Relaxed structures from a DFT study of these cases:
- the reaction Hf* + F* + H(Me2amd)(g) → Hf(Me2amd)* + HF(g) (Me2amd = N,N'-dimethylacetamidinate) at a top Hf atom (originally bonded to 6 F) on HfF4(-111)
- the reaction Hf(Me2amd)* + 3 F* → Hf vacancy + HfF3(Me2amd)(g) (Me2amd = N,N'-dimethylacetamidinate) at a top Hf atom (originally bonded to 6 F) on HfF4(-111)
- the reaction Hf* + 4 F* → Hf vacancy + HfF4(g) at a top Hf atom (originally bonded to 6 F) on HfF4(-111)
- the reaction Hf* + 4 F* + H(Me2amd)(g) → Hf vacancy + HfF3(Me2amd)(g) + HF(g) (Me2amd = N,N'-dimethylacetamidinate) at a top Hf atom (originally bonded to 6 F) on HfF4(-111)
- the etch reaction HfF4(s) + H(Me2amd)(g) → HfF3(Me2amd)(g) + HF(g) (Me2amd = N,N'-dimethylacetamidinate) of bulk HfF4 (C2/c)
- a top Hf atom (originally bonded to 6 F) carrying 1 Me2amd (the surface has 1 F fewer; Me2amd = N,N'-dimethylacetamidinate) on HfF4(-111)

They can include metastable forms and reference structures, such as a clean host or a free molecule. Learned potentials proposed many of the starting structures, and made any amorphous part.

A slab (C4F155H9Hf39N2), relaxed in r2SCAN+rVV10 with the first 69 atoms held:
209
Lattice="12.5099 0 0 -5.5877 14.193 0 0 0 35" pbc="T T F"
F 2.806 2.562 6
F 9.289 7.303 6.003
F 3.25 12.025 6.001
F 7.399 2.317 6.46
F 1.357 7.042 6.458
F 7.832 11.774 6.458
F 9.179 4.508 6.99
F 3.135 9.234 7.002
F -2.896 13.965 7
Hf 2.873 1.562 7.592
Hf 9.352 6.297 7.591
Hf 3.318 11.026 7.593
F 4.962 1.694 7.654
F -1.068 6.424 7.657
F 5.406 11.157 7.656
F 10.967 2.08 7.878
F 4.935 6.812 7.878
F -1.099 11.543 7.879
F 0.926 1.595 8.066
F 7.404 6.326 8.066
F 1.37 11.058 8.068
Hf 6.797 2.468 8.224
Hf 0.766 7.2 8.225
Hf 7.242 11.93 8.226
F 5.95 4.295 8.403
F -0.084 9.026 8.404
F 6.392 13.757 8.407
F 2.838 3.26 8.813
F 9.318 7.992 8.816
F 3.283 12.723 8.813
F 7.476 0.687 8.967
F 1.449 5.42 8.967
F 7.925 10.15 8.967
F 8.323 3.148 9.326
F 2.291 7.88 9.329
F -3.742 12.61 9.329
F 3.163 0.768 9.55
Hf 11.789 1.54 9.489
F 9.638 5.498 9.549
Hf 5.758 6.271 9.489
Hf -0.275 11.001 9.49
F 3.607 10.232 9.551
F 9.937 0.584 9.859
F 3.909 5.311 9.859
F -2.126 10.045 9.86
F 5.786 2.323 10.029
F 0.604 3.093 10.028
F -0.245 7.053 10.029
F 7.082 7.824 10.027
F 6.231 11.78 10.029
F 1.05 12.554 10.03
F 10.603 3.17 10.136
F 4.571 7.9 10.135
F -1.461 12.632 10.136
F 0.861 0.434 10.394
F 7.336 5.162 10.395
F 1.303 9.893 10.395
Hf 2.266 4.192 10.596
Hf 8.743 8.924 10.597
Hf 2.71 13.655 10.597
F 3.833 2.986 11.087
Hf 9.09 4.203 11.057
F -2.197 7.72 11.088
Hf 3.058 8.934 11.057
F 4.281 12.452 11.087
Hf -2.975 13.665 11.057
F 6.87 0.623 11.476
F 0.838 5.354 11.476
F 7.316 10.086 11.477
F 11.548 1.491 11.615
F 5.513 6.22 11.617
F -0.53 10.938 11.623
F 4.4 0.5 11.702
F -1.629 5.23 11.691
F 4.842 9.962 11.702
F 7.5 3.021 11.784
F 1.457 7.761 11.787
F -4.567 12.488 11.784
Hf 5.532 2.191 12.039
Hf -0.501 6.923 12.04
Hf 5.981 11.65 12.048
F 9.229 0.403 12.237
F 3.198 5.129 12.24
F -2.842 9.861 12.249
F 1.703 3.045 12.296
F 8.18 7.779 12.295
F 2.149 12.505 12.293
F 9.875 3.016 12.584
F 8.554 5.345 12.647
F 3.832 7.736 12.577
F 2.519 10.079 12.648
F -2.2 12.466 12.587
F 2.08 0.616 12.653
F 5.467 4.084 12.849
F -0.58 8.811 12.88
F 5.912 13.549 12.85
Hf 10.635 1.267 13.444
F 3.924 2.249 13.425
F -2.108 6.958 13.411
F 4.367 11.712 13.424
Hf 4.605 5.992 13.451
Hf -1.441 10.721 13.466
F 0.119 1.55 13.846
F 6.295 1.585 13.82
F 0.273 6.32 13.821
F 6.596 6.278 13.842
F 0.556 11.006 13.849
F 6.747 11.019 13.816
Hf 2.058 2.113 14.174
Hf 8.535 6.849 14.167
Hf 2.498 11.572 14.172
F 8.712 1.542 14.307
F 2.689 6.267 14.317
F -3.35 10.988 14.351
F 1.417 4.048 14.513
F 7.885 8.769 14.529
F 1.836 13.501 14.501
F 10.747 2.778 14.935
F 4.713 7.518 14.919
F -1.322 12.254 14.935
F 2.688 0.239 14.999
F 9.185 4.972 14.99
F 3.128 9.696 14.986
F 10.736 0.124 15.153
F 4.725 4.846 15.17
F -1.332 9.595 15.21
Hf 7.218 1.14 15.636
Hf 1.186 5.877 15.639
F 3.473 2.51 15.741
F -2.57 7.267 15.703
Hf 7.644 10.607 15.682
F 3.912 11.962 15.737
F 5.33 0.179 15.786
F -0.694 4.902 15.775
F 5.764 9.643 15.78
F 1.041 2.111 16.009
F 7.517 6.807 16.005
F 1.473 11.554 16.009
F 6.49 12.238 16.029
F 6.024 2.728 16.115
F -0.028 7.449 16.12
F 3.087 14.184 16.432
F 8.63 2.565 16.539
Hf 10.113 3.956 16.511
F 2.677 4.753 16.453
F 2.564 7.318 16.537
Hf 4.073 8.681 16.507
F -3.413 9.455 16.513
Hf -1.961 13.418 16.517
F -3.436 12.04 16.574
Hf 4.387 3.824 17.12
Hf -1.67 8.54 17.138
Hf 4.842 13.298 17.086
F 12.157 0.231 17.309
F 11.407 2.62 17.444
F 6.11 4.931 17.359
F 5.326 7.302 17.41
F 0.075 9.653 17.391
F -0.669 12.062 17.433
F 2.106 0.245 17.471
F 8.582 4.929 17.455
F 2.532 9.695 17.451
F 6.884 0.888 17.646
F 0.858 5.61 17.642
F 7.257 10.42 17.673
Hf 7.286 6.539 18.043
F 4.371 0.169 18.149
Hf 0.791 1.81 18.057
F 2.616 2.71 18.088
F -1.65 4.929 18.136
F 9.178 7.357 18.059
F 4.785 9.62 18.135
Hf 1.231 11.262 18.051
F 3.024 12.187 18.08
F 9.978 0.29 18.513
F 5.628 12.089 18.512
F 5.196 2.583 18.637
F 3.943 4.957 18.586
F -2.09 9.686 18.593
F -0.805 7.328 18.655
F 6.988 8.299 19.034
F 0.432 3.59 19.226
F 0.839 13.034 19.233
Hf 5.895 0.822 19.47
Hf -0.128 5.561 19.47
Hf 6.227 10.281 19.55
F 0.712 0.937 19.717
F 7.263 5.648 19.704
F 1.294 10.423 19.745
F 7.404 1.457 20.399
F 1.357 6.299 20.375
H 4.411 7.107 20.449
F 7.792 10.875 20.415
H 4.424 13.14 20.536
N 4.727 11.109 20.845
F 4.662 0.636 20.884
F -1.345 5.341 20.891
H 2.948 12.253 20.915
N 5.258 8.982 20.961
C 4.015 12.334 21.141
H 6.004 7.058 21.216
C 5.047 7.573 21.213
C 4.393 9.922 21.35
H 2.574 8.895 21.724
H 4.572 7.408 22.182
C 3.202 9.65 22.2
H 4.128 12.61 22.193
H 2.611 10.546 22.361
H 3.522 9.25 23.165

A slab (C4F155H9Hf39N2), relaxed in r2SCAN+rVV10 with the first 69 atoms held:
209
Lattice="12.5099 0 0 -5.5877 14.193 0 0 0 35" pbc="T T F"
F 2.806 2.562 6
F 9.289 7.303 6.003
F 3.25 12.025 6.001
F 7.399 2.317 6.46
F 1.357 7.042 6.458
F 7.832 11.774 6.458
F 9.179 4.508 6.99
F 3.135 9.234 7.002
F -2.896 13.965 7
Hf 2.873 1.562 7.592
Hf 9.352 6.297 7.591
Hf 3.318 11.026 7.593
F 4.962 1.694 7.654
F -1.068 6.424 7.657
F 5.406 11.157 7.656
F 10.967 2.08 7.878
F 4.935 6.812 7.878
F -1.099 11.543 7.879
F 0.926 1.595 8.066
F 7.404 6.326 8.066
F 1.37 11.058 8.068
Hf 6.797 2.468 8.224
Hf 0.766 7.2 8.225
Hf 7.242 11.93 8.226
F 5.95 4.295 8.403
F -0.084 9.026 8.404
F 6.392 13.757 8.407
F 2.838 3.26 8.813
F 9.318 7.992 8.816
F 3.283 12.723 8.813
F 7.476 0.687 8.967
F 1.449 5.42 8.967
F 7.925 10.15 8.967
F 8.323 3.148 9.326
F 2.291 7.88 9.329
F -3.742 12.61 9.329
F 3.163 0.768 9.55
Hf 11.789 1.54 9.489
F 9.638 5.498 9.549
Hf 5.758 6.271 9.489
Hf -0.275 11.001 9.49
F 3.607 10.232 9.551
F 9.937 0.584 9.859
F 3.909 5.311 9.859
F -2.126 10.045 9.86
F 5.786 2.323 10.029
F 0.604 3.093 10.028
F -0.245 7.053 10.029
F 7.082 7.824 10.027
F 6.231 11.78 10.029
F 1.05 12.554 10.03
F 10.603 3.17 10.136
F 4.571 7.9 10.135
F -1.461 12.632 10.136
F 0.861 0.434 10.394
F 7.336 5.162 10.395
F 1.303 9.893 10.395
Hf 2.266 4.192 10.596
Hf 8.743 8.924 10.597
Hf 2.71 13.655 10.597
F 3.833 2.986 11.087
Hf 9.09 4.203 11.057
F -2.197 7.72 11.088
Hf 3.058 8.934 11.057
F 4.281 12.452 11.087
Hf -2.975 13.665 11.057
F 6.87 0.623 11.476
F 0.838 5.354 11.476
F 7.316 10.086 11.477
F 11.548 1.491 11.615
F 5.513 6.219 11.617
F -0.53 10.939 11.623
F 4.4 0.5 11.702
F -1.63 5.23 11.691
F 4.842 9.962 11.701
F 7.499 3.021 11.785
F 1.457 7.761 11.787
F -4.568 12.488 11.784
Hf 5.532 2.191 12.039
Hf -0.501 6.923 12.04
Hf 5.981 11.65 12.048
F 9.229 0.404 12.237
F 3.198 5.128 12.24
F -2.842 9.862 12.248
F 1.703 3.044 12.295
F 8.181 7.78 12.297
F 2.149 12.505 12.293
F 9.874 3.016 12.584
F 8.553 5.345 12.647
F 3.832 7.735 12.577
F 2.52 10.078 12.649
F -2.201 12.466 12.587
F 2.08 0.616 12.652
F 5.467 4.084 12.852
F -0.581 8.811 12.879
F 5.911 13.549 12.851
Hf 10.635 1.267 13.443
F 3.924 2.249 13.424
F -2.107 6.958 13.411
F 4.367 11.711 13.425
Hf 4.604 5.992 13.451
Hf -1.441 10.72 13.466
F 0.119 1.549 13.846
F 6.296 1.584 13.82
F 0.273 6.32 13.821
F 6.596 6.278 13.842
F 0.556 11.006 13.848
F 6.747 11.017 13.815
Hf 2.058 2.113 14.174
Hf 8.535 6.848 14.168
Hf 2.498 11.571 14.173
F 8.713 1.541 14.308
F 2.689 6.267 14.317
F -3.35 10.986 14.352
F 1.415 4.048 14.509
F 7.88 8.768 14.533
F 1.838 13.501 14.501
F 10.748 2.777 14.934
F 4.712 7.519 14.919
F -1.323 12.253 14.935
F 2.687 0.238 14.998
F 9.187 4.972 14.991
F 3.125 9.695 14.988
F 10.738 0.124 15.154
F 4.725 4.847 15.173
F -1.33 9.594 15.21
Hf 7.218 1.139 15.636
Hf 1.186 5.876 15.638
F 3.474 2.509 15.74
F -2.57 7.268 15.703
Hf 7.644 10.605 15.683
F 3.913 11.962 15.738
F 5.331 0.177 15.786
F -0.694 4.901 15.774
F 5.756 9.649 15.781
F 1.041 2.113 16.009
F 7.519 6.802 16.004
F 1.472 11.557 16.009
F 6.494 12.24 16.027
F 6.025 2.727 16.115
F -0.028 7.448 16.12
F 2.672 4.747 16.449
F 3.089 14.185 16.431
F 8.63 2.565 16.539
Hf 10.113 3.955 16.512
F 2.566 7.316 16.537
Hf 4.072 8.681 16.51
F -3.408 9.459 16.513
Hf -1.961 13.418 16.516
F -3.437 12.04 16.575
Hf 4.387 3.825 17.119
Hf -1.667 8.541 17.137
Hf 4.846 13.299 17.081
F 12.16 0.231 17.31
F 11.407 2.618 17.443
F 6.113 4.928 17.36
F 5.334 7.303 17.405
F 0.077 9.654 17.386
F -0.67 12.062 17.433
F 2.107 0.247 17.47
F 8.584 4.93 17.457
F 2.533 9.699 17.45
F 6.885 0.887 17.647
F 0.858 5.611 17.641
F 7.251 10.405 17.67
Hf 7.286 6.539 18.043
F 4.371 0.17 18.148
Hf 0.793 1.811 18.057
F 2.619 2.711 18.089
F -1.649 4.927 18.135
F 9.174 7.361 18.06
F 4.781 9.608 18.149
Hf 1.23 11.263 18.052
F 3.02 12.189 18.082
F 9.981 0.29 18.511
F 5.626 12.081 18.5
F 5.195 2.585 18.64
F 3.94 4.969 18.574
F -2.085 9.685 18.594
F -0.804 7.327 18.656
F 6.98 8.292 19.049
F 0.432 3.59 19.224
F 0.836 13.033 19.236
Hf 5.894 0.821 19.47
Hf -0.125 5.561 19.47
Hf 6.226 10.28 19.554
F 0.719 0.938 19.717
F 7.26 5.646 19.703
F 1.288 10.415 19.742
F 7.402 1.454 20.402
F 1.366 6.279 20.378
F 7.803 10.887 20.385
H 4.32 13.136 20.443
N 4.748 11.142 20.847
F 4.659 0.629 20.882
F -1.345 5.34 20.89
H 4.228 7.183 21.015
N 5.29 9.019 21.028
H 2.935 12.209 21.029
H 5.992 7.065 21.063
C 4.014 12.355 21.134
C 5.14 7.633 21.423
C 4.459 9.98 21.434
H 2.388 9.878 21.821
H 4.215 12.707 22.151
C 3.325 9.798 22.379
H 5.118 7.53 22.511
H 3.356 8.832 22.872
H 3.326 10.593 23.125

A slab (C4F155H9Hf39N2), relaxed in r2SCAN+rVV10 with the first 69 atoms held:
209
Lattice="12.5099 0 0 -5.5877 14.193 0 0 0 35" pbc="T T F"
F 2.806 2.562 6
F 9.289 7.303 6.003
F 3.25 12.025 6.001
F 7.399 2.317 6.46
F 1.357 7.042 6.458
F 7.832 11.774 6.458
F 9.179 4.508 6.99
F 3.135 9.234 7.002
F -2.896 13.965 7
Hf 2.873 1.562 7.592
Hf 9.352 6.297 7.591
Hf 3.318 11.026 7.593
F 4.962 1.694 7.654
F -1.068 6.424 7.657
F 5.406 11.157 7.656
F 10.967 2.08 7.878
F 4.935 6.812 7.878
F -1.099 11.543 7.879
F 0.926 1.595 8.066
F 7.404 6.326 8.066
F 1.37 11.058 8.068
Hf 6.797 2.468 8.224
Hf 0.766 7.2 8.225
Hf 7.242 11.93 8.226
F 5.95 4.295 8.403
F -0.084 9.026 8.404
F 6.392 13.757 8.407
F 2.838 3.26 8.813
F 9.318 7.992 8.816
F 3.283 12.723 8.813
F 7.476 0.687 8.967
F 1.449 5.42 8.967
F 7.925 10.15 8.967
F 8.323 3.148 9.326
F 2.291 7.88 9.329
F -3.742 12.61 9.329
F 3.163 0.768 9.55
Hf 11.789 1.54 9.489
F 9.638 5.498 9.549
Hf 5.758 6.271 9.489
Hf -0.275 11.001 9.49
F 3.607 10.232 9.551
F 9.937 0.584 9.859
F 3.909 5.311 9.859
F -2.126 10.045 9.86
F 5.786 2.323 10.029
F 0.604 3.093 10.028
F -0.245 7.053 10.029
F 7.082 7.824 10.027
F 6.231 11.78 10.029
F 1.05 12.554 10.03
F 10.603 3.17 10.136
F 4.571 7.9 10.135
F -1.461 12.632 10.136
F 0.861 0.434 10.394
F 7.336 5.162 10.395
F 1.303 9.893 10.395
Hf 2.266 4.192 10.596
Hf 8.743 8.924 10.597
Hf 2.71 13.655 10.597
F 3.833 2.986 11.087
Hf 9.09 4.203 11.057
F -2.197 7.72 11.088
Hf 3.058 8.934 11.057
F 4.281 12.452 11.087
Hf -2.975 13.665 11.057
F 6.87 0.623 11.476
F 0.838 5.354 11.476
F 7.316 10.086 11.477
F 11.541 1.475 11.619
F 5.51 6.212 11.616
F -0.527 10.949 11.618
F 4.402 0.498 11.696
F -1.634 5.233 11.7
F 4.844 9.961 11.703
F 7.494 3.028 11.786
F 1.457 7.758 11.784
F -4.572 12.489 11.785
Hf 5.535 2.19 12.042
Hf -0.501 6.925 12.039
Hf 5.978 11.649 12.046
F 9.23 0.395 12.242
F 3.196 5.123 12.243
F -2.842 9.866 12.246
F 1.699 3.034 12.279
F 8.177 7.787 12.301
F 2.153 12.505 12.299
F 9.868 3.001 12.58
F 8.554 5.352 12.644
F 3.826 7.729 12.56
F -2.2 12.473 12.587
F 2.082 0.611 12.651
F 2.522 10.072 12.657
F 5.46 4.08 12.87
F -0.571 8.82 12.855
F 5.907 13.539 12.872
F 3.926 2.233 13.417
F -2.109 6.983 13.422
F 4.369 11.702 13.431
Hf 10.637 1.246 13.462
Hf 4.6 5.999 13.452
Hf -1.438 10.728 13.453
F 0.123 1.544 13.837
F 6.31 1.576 13.82
F 0.265 6.316 13.815
F 6.593 6.272 13.833
F 0.555 11.025 13.843
F 6.747 11.046 13.828
Hf 2.053 2.126 14.156
Hf 8.53 6.845 14.166
Hf 2.503 11.567 14.184
F 8.727 1.522 14.32
F 2.687 6.28 14.308
F -3.357 11.002 14.341
F 1.444 4.061 14.478
F 7.87 8.765 14.544
F 1.859 13.501 14.523
F 10.758 2.781 14.924
F 4.71 7.556 14.879
F -1.334 12.249 14.94
F 2.67 0.242 15.006
F 9.221 4.974 14.967
F 3.119 9.71 15.012
F 10.78 0.138 15.21
F 4.693 4.863 15.19
F -1.32 9.584 15.166
Hf 7.228 1.13 15.648
Hf 1.189 5.901 15.634
F 3.453 2.512 15.715
F -2.584 7.257 15.73
Hf 7.645 10.611 15.672
F 5.338 0.159 15.785
F -0.639 4.867 15.788
F 5.761 9.667 15.776
F 3.918 11.975 15.754
F 1.018 2.139 15.992
F 7.51 6.761 15.988
F 1.469 11.553 16.013
F 5.992 2.693 16.103
F -0.061 7.466 16.078
F 6.502 12.226 16.118
F 8.701 0.008 16.471
F 8.619 2.58 16.523
Hf 10.123 3.955 16.495
F 2.619 4.734 16.471
F 2.557 7.35 16.501
Hf 4.089 8.685 16.524
F -3.359 9.501 16.455
Hf -1.966 13.426 16.51
F -3.447 12.052 16.59
Hf 4.361 3.808 17.11
Hf -1.667 8.564 17.101
Hf 4.829 13.251 17.177
F 6.129 4.844 17.338
F 5.289 7.214 17.307
F 0.07 9.66 17.327
F 8.6 4.926 17.432
F -0.682 12.064 17.437
F 12.153 0.21 17.495
F 2.087 0.268 17.482
F 11.374 2.601 17.451
F 2.555 9.706 17.504
F 6.882 0.897 17.66
F 0.876 5.791 17.653
F 7.318 10.291 17.675
Hf 0.793 1.859 18.034
Hf 7.237 6.459 18.027
F 4.356 0.18 18.134
F 2.644 2.722 18.054
F -1.638 4.975 18.08
F 9.042 7.435 18.06
Hf 1.221 11.257 18.061
F 3.019 12.179 18.1
F 4.854 9.549 18.154
F 3.959 4.987 18.546
F 9.95 0.217 18.613
F 5.172 2.578 18.644
F -2.098 9.72 18.57
F 5.585 11.968 18.568
F -0.883 7.382 18.653
F 0.451 3.714 19.082
F 6.703 8.088 19.116
F 0.847 13.048 19.215
Hf 5.881 0.823 19.474
Hf -0.144 5.63 19.451
Hf 6.406 10.145 19.574
F 7.305 5.54 19.672
F 1.05 10.403 19.728
F 0.866 1.336 19.836
H -3.81 13.329 19.885
H 6.956 13.497 20.125
F 1.298 6.333 20.43
F 7.317 1.529 20.457
N 7.646 11.601 20.47
C -4.658 13.02 20.503
H -2.789 8.216 20.573
F 4.606 0.5 20.835
F -1.425 5.393 20.819
N 8.047 9.48 20.819
F 4.968 10.066 20.792
H -1.89 10.499 20.978
C -3.991 10.713 20.956
H 8.218 7.423 21.069
C 8.823 8.318 21.191
C -2.66 11.041 21.532
H -2.451 12.107 21.497
H -4.49 13.391 21.517
H 9.13 8.37 22.239
H -2.611 10.701 22.568
